BaGeAs₂ in C2/c was studied in r2SCAN+rVV10, where its cell volume per atom equals 28.2 Å³ per atom.